Calculated properties

Ta in Im-3m, kink in the step along [1-11] on the (110) surface, unreconstructed, from the vicinal (13 11 -4) surface with kinks 9.5 Å apart and terraces 9.6 Å wide, mean over the Ta atoms with 12 neighbours within 3.41 Å by DFT (PBEsol) -> outward displacement from the bulk position normal to the vicinal surface 0.06 Å, mean bond-length relaxation (d − d_bulk)/d_bulk -0.3 %, centre of gravity of the occupied d states referenced to the Fermi energy -1.67 eV
rhombohedral LiNbO3 in R3c, point defect Pt_i by HSE06 hybrid DFT (remark: a lower state may be missing; spin-orbit coupling matters here, and is left out; less sure for a partly filled d or f shell; the host's gap is unsure; the guest may have taken a host atom's site; this method missed its lab check) -> transition level (0/2−) above Ev 4.43 eV, transition level (0/2−) below Ec 0.70 eV
Zr(NMe2)4 adsorbed on aminated monoclinic HfO2(001), with 3.8 bridging NH2 and 3.8 bridging OH per nm², coverage 0.95 per nm², intact by r2SCAN+rVV10 (remark: partly dissociated, with a bond stretched by over 18%; the surface is metastable, as it has a lower form) -> adsorption-induced deformation energy of the surface 1.04 eV, deformation energy of the adsorbate 2.60 eV, interaction energy (E_int) of the distorted fragments, adsorbate and surface -5.18 eV, nonlocal dispersion contribution to the adsorption energy -1.14 eV
polar orthorhombic (Pca21) Hf0.5Zr0.5O2, (011) film at 0% biaxial strain, one quasi-random Hf16Zr16O64 cell, uniform polarization reversal with the polar and spacer layers swapping roles by DFT-LDA (remark: not checked against measurements) -> polarization switching barrier 60.0 meV per formula unit, switched charge density along c divided by two (Ps) 56.6 μC cm⁻²
reaction AlH3(N(CH3)3)* → AlH2(N(CH3)3)* + H* on Al-terminated θ-CuAl2(001) precovered with 6.2 I per nm², 1.46 nm² of surface per periodic cell by optB88-vdW//rev-vdW-DF2 (remark: the same calculation in rev-vdW-DF2 missed its lab check on clean surfaces' barriers; any barrier to entering the layer is left out) -> Ea,app (from the gas-phase reactant) -0.50 eV
cubic Al1 Os1 in Pm-3m, free-standing 0.99 nm diameter [110] nanowire, Al12Os12 per period, 24 atoms in total by r2SCAN meta-GGA (remark: not checked against measurements; partly reconstructed from the ideal cut) -> E − E_bulk per atom at 0 K 0.932 eV atom⁻¹, surface excess energy based on nominal area at 0 K 2.73 J/m2
wurtzite AlN, Zn_Al-Ti_Al, charge -1, spin 1/2, about Cs symmetry, nucleus: Al with 4 N at 1.86 to 1.89 Å, 3.01 Å from the atom with the most spin, mean of 2 alike by HSE06 hybrid DFT -> ²⁷Al CQ -3.33 MHz, η_EFG 0.70, Voronoi atomic spin population ρ 0.004 electrons, site-projected net spin of s character (PAW sphere) 0.001 electrons, spin-up minus spin-down p occupation in the atom's PAW sphere 0.001 electrons, d-projected spin magnetization within the atom's PAW sphere 0.001 electrons
wurtzite ZnO in P6_3mc, point defect Si_O by r2SCAN with HSE06 band edges -> highest stable charge state 6 e
amorphous-phase In2O3, random O atom, without defects by LAK with a full core hole on r2SCAN geometries (remark: such values missed their lab check; a learned potential made the glass) -> onset energy E_onset of the O K absorption edge at 0.25 Mb (average of 56 site values, 1 eV broadening, calibrated against the measured ZnO peak) 531.50 eV, photon energy at which the O K-edge absorption cross-section rises to 0.25 Mb (lowest of 56 sites, 1 eV broadening, calibrated on the experimental ZnO peak) 530.96 eV, maximum O K-edge absorption onset over 56 sites (cross-section threshold 0.25 Mb, 1 eV broadening, calibrated to the measured ZnO peak) 532.16 eV, 1σ spread in the O K-edge onset energy across 56 sites 0.30 eV, onset energy E_onset of the O K absorption edge at 0.25 Mb (average of the 19 sites with a first coordination shell of 3 In, 1 eV broadening, calibrated against the measured ZnO peak) 531.26 eV, onset energy E_onset of the O K absorption edge at 0.25 Mb (average of the 37 sites with a first coordination shell of 4 In, 1 eV broadening, calibrated against the measured ZnO peak) 531.62 eV
α-cristobalite SiO2(101) with 4.9 Q³ silanols/nm², N atom (in C3H11AlNO3; bonded to 3 C and Al) of the adsorbed product of the step O-AlH2(NMe3)* + O3 → O-AlH(NMe3)(OOOH)* (earlier: AlH3(NMe3) binds at O-H and loses H as H2), at a coverage of 0.61/nm² by PBEsol ΔSCF on r2SCAN+rVV10 geometries (remark: not checked against measurements; the product may have lower forms) -> core-level N 1s binding-energy shift (relative to N bonded to 3 C and Al in gaseous AlH3(NMe3)) 0.33 eV
tungsten (110) (clean starting surface, added oxygen coverage 4.7 nm⁻²), recoil ejection of WO2 from the surface, WO2 kicked as a unit along the outward surface normal, shared ligands included, bound by 10 W-W and 4 O-W bonds, W 1.15 Å below the topmost atom, 0.85 nm² supercell, T = 0 K, one 14.04 eV recoil trajectory by r2SCAN molecular dynamics -> potential energy gained by the system at time 197.74 fs 11.15 eV, potential energy gained by the system at time 239.72 fs 10.84 eV, potential energy gained by the system at time 308.58 fs 11.68 eV
oxygen-vacancy–nitrogen complex near the interface of m-HfO2(001) grown on a-SiO2, m-HfO2 side of interface 1, defect-interface separation 5.9 Å by HISS (remark: one site in one model; the same calculation in HSE06 missed its lab check) -> height of the +4/+3 charge-state transition level above the valence band maximum of monoclinic HfO2 1.42 eV, height of the +3/+2 charge-state transition level above the valence band maximum of monoclinic HfO2 1.60 eV, height of the +2/+1 charge-state transition level above the valence band maximum of monoclinic HfO2 2.09 eV, height of the +1/-1 charge-state transition level above the valence band maximum of monoclinic HfO2 2.69 eV
amorphous Nb2O5, reaction Nb-O + NH3 → Nb-NH2 + H-O of one molecule with one Nb-O bond, at one 2.05 Å bond picked as typical, with the attacked Nb bonded to 7 O, and the leaving O to 2 Nb at an angle of 110° to the bond by transition-state theory on r2SCAN+rVV10 (remark: not checked against measurements; a learned potential made the glass; other bonds change too; may be several orders of magnitude too high; the search is unsure in glasses with a metal; the attacked bond doesn't fully break; no tunnelling or back reaction) -> log₁₀ of the pseudo-first-order rate constant per bond in s⁻¹, in equilibrium with gas at 1 bar and 25 °C -20.3
solid AlBi(tBu)3(Et)3, molecular crystal, space group P21/c, 4 formula units per primitive cell by PBE0-D4//rev-vdW-DF2 (remark: the same calculation in rev-vdW-DF2 missed its lab check on differences between like compounds) -> sublimation energy at 0 K without ZPE 104.3 kJ/mol, Δ_subH at 298 K (approximated by static Δ_subE − 2RT) 99.3 kJ/mol, static sublimation energy (D4 dispersion term only) 119.3 kJ/mol
Ti-substituted GaN (P63mc, Ga-site dopant fraction 2.78%, dopant concentration 1.2×10²¹ cm⁻³), periodic neutral doping, host r2SCAN lattice, single mirror plane at the site, without spin-orbit coupling by LAK on r2SCAN geometries (remark: the same calculation in HSE06 missed its lab check; another form is close in energy, and other methods may prefer it; dopant states pin the Fermi level, so the carrier count is an estimate) -> electron optical mass parallel to c for the rigid-band host at equal carrier concentration 0.233 m0, in-plane (⊥ c) electron optical mass for the rigid-band host at equal carrier concentration 0.259 m0
RuO2/o-Hf0.5Zr0.5O2/RuO2 stack in short circuit ((001)-oriented Pca2_1 film, O-terminated (100) electrodes), 8 cation planes thick, ordered alloy, rutile RuO2 strained to fit the film, abrupt single-domain model, polarization counted from cubic fluorite, with 1 O removed for each outermost cation at its top interface, polarized toward the top interface by TASK on r2SCAN+rVV10 geometries (remark: not checked against measurements; an electrode reconstructed; sensitive to spin in the reference capacitor; the reference film became distorted at an interface) -> top-contact Schottky barrier for electrons minus that of the stoichiometric contact 0.21 eV